First-principles data

- ScNbB3 (Cmcm, orthorhombic): optPBE-vdW D(E) averaged from about 0.2 eV below to about 0.2 eV above EF 0.299 states/eV per atom
- Nb2CrRuN2 (P4mm), (110) surface, 4.3 Å film: r2SCAN D(E) averaged from about 0.2 eV below to about 0.2 eV above EF 0.662 states/eV per atom
- BaRhCu2(11-20) surface (R-3m, rhombohedral), 4.3 Å thick film: r2SCAN D(E) averaged from about 0.2 eV below to about 0.2 eV above EF 0.595 states/eV per atom
- NbMo2(001) surface (I4/mmm, tetragonal), 19.1 Å thick film: r2SCAN+SOC D(E) averaged from about 0.2 eV below to about 0.2 eV above EF 0.988 states/eV per atom
- Mg3RhCu2(10-10) surface (P-3m1, trigonal), 3.8 Å thick film: r2SCAN D(E) averaged from about 0.2 eV below to about 0.2 eV above EF 0.485 states/eV per atom
- LaYAgCu(110) surface (F-43m, cubic), 7.6 Å thick film: HSE06 D(E) averaged from about 0.2 eV below to about 0.2 eV above EF 0.803 states/eV per atom
- Mg2La3Au3Sn (Amm2, orthorhombic): HISS D(E) averaged from about 0.2 eV below to about 0.2 eV above EF 0.488 states/eV per atom
- Zr4InGeN2 (P-6m2): WC D(E) averaged from about 0.2 eV below to about 0.2 eV above EF 0.442 states/eV per atom